Computed values

1. Ag4CuIn(110) surface (P4/mmm), film thickness 6.3 Å: DFT-PBEsol (remark: doubtful) density of states within about 0.2 eV of the Fermi level 0.467 states/eV per atom
2. Nb3N(100) surface (Pnma), film thickness 13.7 Å: BEEF-vdW density of states within about 0.2 eV of the Fermi level 0.645 states/eV per atom
3. CaScPt2Al(100) surface (I-4m2), film thickness 10.4 Å: DFT-r2SCAN density of states within about 0.2 eV of the Fermi level 0.530 states/eV per atom
4. Fe2Co2Al7(010) surface (C2/m), film thickness 7.4 Å: DFT-r2SCAN density of states within about 0.2 eV of the Fermi level 0.474 states/eV per atom, spin polarisation near the Fermi level -19.56 %, largest spin moment on one atom 2.188 μB
5. Co2Pt2Ni3(100) surface (C2/m), film thickness 12.0 Å: HSE12s density of states within about 0.2 eV of the Fermi level 0.261 states/eV per atom, spin polarisation near the Fermi level -21.05 %
6. Y2NO (R-3m): HISS density of states within about 0.2 eV of the Fermi level 0.214 states/eV per atom, mean Fermi velocity 8.942 10⁵ m/s
7. Rh3Sn4, (100)-oriented film, ~12 Å thick, outermost Rh replaced by Cu: HISS density of states within about 0.2 eV of the Fermi level 0.440 states/eV per atom
8. Hf2MnIr (P4/mmm): DFT (LDA) (remark: doubtful) density of states within about 0.2 eV of the Fermi level 0.282 states/eV per atom, mean Fermi velocity 2.655 10⁵ m/s
9. NiAl5, (110)-oriented film, ≈8-Å-thick layer: DFT-HSE06 density of states within about 0.2 eV of the Fermi level 0.351 states/eV per atom
10. BaMgAg(001) surface (Pnma), film thickness 17.9 Å: r2SCAN+SOC (remark: doubtful) density of states within about 0.2 eV of the Fermi level 0.723 states/eV per atom
11. BaSbAs(010) surface (P21/m), film thickness 10.7 Å: HISS (remark: doubtful) density of states within about 0.2 eV of the Fermi level 0.409 states/eV per atom
12. Ti2ZnAl(110) surface (P4/mmm), film thickness 5.9 Å: DFT-r2SCAN density of states within about 0.2 eV of the Fermi level 1.163 states/eV per atom
13. Au4Cu5Zn, (100)-oriented film, with a thickness of about 13 Å, orientation given in the ordered crystal's own axes: WC (remark: doubtful) density of states within about 0.2 eV of the Fermi level 0.287 states/eV per atom
14. ZrTiSi4(100) surface (Pmma), film thickness 7.2 Å: MS0 density of states within about 0.2 eV of the Fermi level 0.375 states/eV per atom
15. LaAg2Al2 (P4/nmm), (100) surface, 6.6 Å film: GAM density of states within about 0.2 eV of the Fermi level 0.880 states/eV per atom
16. RhIn2(311) surface (Fm-3m), film thickness 11.4 Å: DFT (LDA) (remark: doubtful) density of states within about 0.2 eV of the Fermi level 0.560 states/eV per atom
17. Ni4Al(001) surface (Imma), film thickness 5.9 Å: PBEsol+SOC density of states within about 0.2 eV of the Fermi level 1.247 states/eV per atom, largest spin moment on one atom 0.330 μB, largest orbital moment on one atom, in size 0.039 μB
18. Mg3RhCu2In3 (P-62m), (10-10) surface, 19.7 Å film: DFT-PBEsol density of states within about 0.2 eV of the Fermi level 0.377 states/eV per atom
19. TaRuSi (P21/m), (010) surface, 3.7 Å film: r2SCAN+SOC density of states within about 0.2 eV of the Fermi level 0.736 states/eV per atom
20. Ba2LaAg6, (10-10)-oriented film, ~7 Å thick ({11-20} of the parent hexagonal lattice), outermost Ag replaced by Hg: WC (remark: doubtful) density of states within about 0.2 eV of the Fermi level 0.904 states/eV per atom
21. Fe4CoPdNi2 (I4mm): DFT (LDA) density of states within about 0.2 eV of the Fermi level 0.852 states/eV per atom, spin polarisation near the Fermi level -41.70 %, largest spin moment on one atom 2.639 μB
22. TiPt (Pnma), (001) surface, 10.9 Å film: DFT-PBEsol density of states within about 0.2 eV of the Fermi level 0.889 states/eV per atom
23. Zr2In (P63/mmc), (11-20) surface, 10.0 Å film: DFT (LDA) density of states within about 0.2 eV of the Fermi level 1.287 states/eV per atom
24. LaHfNbN3 (P21/m), (100) surface, 11.1 Å film: HSE03 density of states within about 0.2 eV of the Fermi level 0.344 states/eV per atom